Simulation summary

Within r²SCAN+rVV10, C21H14NOP (P2_1, #4) is found to have an E(VB) − E(VB−1) of 0.07 eV.

LaY3Pd4 (Pm, #6) was studied in r2SCAN, where its Drude plasma energy ħΩ_p equals 3.23 eV, its rms Fermi velocity ⟨v_F²⟩^(1/2) equals 3.72 ×10⁵ m/s, its ρ·λ equals 18.3 ×10⁻¹⁶ Ω m², its minimum unscreened plasma frequency equals 2.63 eV, its largest principal value of ωp equals 3.71 eV and its ρλ product along the best axis equals 13.9 ×10⁻¹⁶ Ω m².

Within r2SCAN, Ca3La2N4 (C2/m) is found to have an average Ca Bader charge of 1.43 e, an average La Bader charge of 1.56 e and an average N Bader charge of -1.85 e.

Within r2SCAN, Mn2Fe (I4/mmm) is found to have an orbital-resolved DOS at EF for Mn 3d (eV⁻¹ per Mn atom) of 0.37 and an orbital-resolved DOS at EF for Fe 3d (eV⁻¹ per Fe atom) of 1.13.